* monoclinic GaAlO3 (C2/m), (100) surface: r2SCAN surface energy 0.84 J m⁻²
* Ga$_4$Nb$_5$ (P6$_3$/mcm, hexagonal), (10$\bar{1}$2) facet: r2SCAN surface energy 2.18 J m⁻²
* B$_2$CoIr$_5$Sc$_2$ (P4/mbm, tetragonal), (110) facet, a different cut: r2SCAN surface energy 2.46 J m⁻²
* CoAl2Si2 (C2/m), (001) surface, no spin: r2SCAN vacuum work function 5.11 eV
* In$_{36}$OsSe$_{18}$Te$_{17}$ (Cm, monoclinic): r2SCAN+rVV10 maximum local moment m$_{max}$ 1.25 μB, spontaneous magnetization 0.00 T, FM stabilisation energy against the most favourable competing order -4 meV per magnetic atom
* Cs2MgBr4 (I4/mmm): r2SCAN formation energy from the elements -1.93 eV atom⁻¹
* B$_2$Nb$_3$ (P4/mbm, tetragonal), (301) facet: PBEsol surface energy 3.40 J m⁻²
* Ag$_4$Al$_4$Sc$_3$ (Immm, orthorhombic), neutral point defect V$_{\mathrm{Al}}$: LDA change in total supercell magnetisation on introducing a vacancy 0.00 μB
* Mg$_4$MoO$_{16}$Ti$_5$ (P1, triclinic): r2SCAN formation energy from the elements -3.05 eV atom⁻¹
* CaAgZn (C2/m), (11-2) surface: r2SCAN+rVV10 vacuum work function 3.35 eV
* AgAlSnTe$_4$ (I$\bar{4}$, tetragonal), (100) facet: band alignment in G0W0 (on r2SCAN's bands) G0W0 ionization potential 5.64 eV, E$_{vac}$ − E$_{CBM}$ (G0W0, most stable face) 4.24 eV
* As$_2$LaLi$_3$ (P$\bar{3}$m1, trigonal): r2SCANh volume per atom 19.3 Å^3/atom
* InTe$_3$Y$_4$ (Cmmm, orthorhombic): r2SCAN+rVV10 mass density 6.03 g/cm^3, E$_{hull}$ (compound itself excluded from the hull) 19 meV atom⁻¹, cohesive energy 4.79 eV atom⁻¹, Fermi-level density of states 0.39 per eV per atom
* 1T-platinum ditelluride: vdW-DF-cx formation energy from the elements -0.38 eV atom⁻¹ [experiment: formation enthalpy -14 kcal/mol (298 K)]
* GeLa$_5$S$_4$ (I4/m, tetragonal): r2SCAN+rVV10 formation energy from the elements -2.21 eV atom⁻¹
* Al$_3$TaTi$_4$ (I4/mcm, tetragonal), (110) facet: r2SCAN vacuum work function 4.31 eV
* IrSr$_3$ (R$\bar{3}$, rhombohedral): r2SCAN+rVV10 volume per atom 42.2 Å^3/atom
* As$_2$CuGa$_3$Te$_2$ (P$\bar{4}$m2, tetragonal), point defect Ni$_{\mathrm{i}}$: the study of a defect (r2SCAN+rVV10, against HSE06's band edges) E$_f$(defect) at E$_F$ = (E$_V$ + E$_C$)/2 for the most favorable chemical potentials 1.63 eV, interstitial formation energy at mid-gap (elemental reference) 1.32 eV
* Ga$_2$N$_4$SiZn (I$\bar{4}$2m, tetragonal): r2SCAN formation energy from the elements -0.80 eV atom⁻¹
* I$_2$ORb$_4$ (I4/mmm, tetragonal), (001) facet: r2SCAN surface energy 0.07 J m⁻²
* Cu$_3$Ga$_8$Ni$_2$ (Cmmm, orthorhombic): r2SCAN volume per atom 14.5 Å^3/atom
* AgRh$_2$Zn$_3$ (P4/mmm, tetragonal): r2SCAN+rVV10 mass density 10.22 g/cm^3, E$_{hull}$ (compound itself excluded from the hull) 19 meV atom⁻¹, cohesive energy 3.66 eV atom⁻¹, Fermi-level density of states 0.23 per eV per atom
* BaNbS$_3$ (P6$_3$/mmc, hexagonal): PBEsol formation energy from the elements -1.55 eV atom⁻¹
* InS$_3$Sc (Fddd, orthorhombic): r2SCAN+rVV10 formation energy from the elements -1.44 eV atom⁻¹